Simulation summary

| Formula | Case | Functional | Remark | Result |
|---|---|---|---|---|
| oxygen vacancy with 2 incorporated hydrogen atoms near the interface of monoclinic HfO$_{2}$(001) on amorphous SiO$_{2}$ | in the amorphous SiO$_{2}$, 6.2 Å away from interface 1 | HSE06 hybrid DFT | one site in one model; includes a wider rearrangement of the stack; the passivant doesn't stay bonded at the defect; an unsure charge correction; not checked against measurements | binding energy (positive if bound) relative to 2 free H atoms (Fermi level at the VBM of monoclinic HfO2) 9.85 eV; binding energy (positive if bound) relative to 2 free H atoms (Fermi level at mid-gap of monoclinic HfO2) 4.17 eV |
| an O vacancy with added 2 H near the interface of orthorhombic Hf0.5Zr0.5O2(100) on amorphous Al2O3 | 0.0 Å into the amorphous Al2O3 from interface 1 | HISS | one site in one model; not checked against measurements | binding energy (positive if bound) relative to 2 free H atoms (charge +1 before and after) 4.26 eV; binding energy (positive if bound) relative to 2 free H atoms (charge 0 before and after) 5.59 eV; binding energy (positive if bound) relative to 2 free H atoms (charge -1 before and after) 5.63 eV; binding energy (positive if bound) relative to 2 free H atoms (charge -2 before and after) 6.19 eV; binding energy (positive if bound) relative to 2 free H atoms (Fermi level at the CBM of orthorhombic Hf0.5Zr0.5O2) 6.06 eV |
| (V_N + 2H) defect near the interface of Si$_{3}$N$_{4}$ on the polar surfaces of GaN | amorphous Si$_{3}$N$_{4}$ on GaN(000$\bar{1}$) (N face), interface no. 2, 1.4 Å from the interface into the Si$_{3}$N$_{4}$ | r2SCAN meta-GGA | one site in one model; the passivant doesn't stay bonded at the defect; not checked against measurements | binding energy (positive if bound) relative to 2 free H atoms (Fermi level at the VBM of GaN) 8.31 eV |
| O vacancy with 2 added H atoms near the amorphous Al$_{2}$O$_{3}$/amorphous SiO$_{2}$ interface | in the amorphous Al$_{2}$O$_{3}$, 5.2 Å away from interface 1 | r2SCAN meta-GGA | one site in one model; includes a wider rearrangement of the stack; the passivant doesn't stay bonded at the defect; not checked against measurements | binding energy (positive if bound) relative to 2 free H atoms (charge +1 before and after) 3.85 eV |
| V_S + 2H defect close to the a-HfO$_{2}$/1L-MoS$_{2}$ interface | d = 1.5 Å from interface 1 into ML MoS$_{2}$ | HISS | one site in one model; a nearby site is lower; a lower state of another sort isn't counted; a broken-symmetry spin state; its depth differs with its charge; not checked against measurements | binding energy (positive if bound) relative to 2 free H atoms (charge -1 before and after) 5.33 eV |
| silicon vacancy with 2 added hydrogen atoms near the interface of Si$_{4}$O$_{5}$N$_{2}$ on silicon(001) | 1.0 Å deep in Si, measured from interface 1 | r2SCAN meta-GGA | one site in one model; includes a wider rearrangement of the stack; not checked against measurements | binding energy (positive if bound) relative to 2 free H atoms (charge 0 before and after) 6.48 eV; binding energy (positive if bound) relative to 2 free H atoms (Fermi level at the VBM of Si) 6.30 eV; binding energy (positive if bound) relative to 2 free H atoms (Fermi level at mid-gap of Si) 6.48 eV; binding energy (positive if bound) relative to 2 free H atoms (Fermi level at the CBM of Si) 6.48 eV |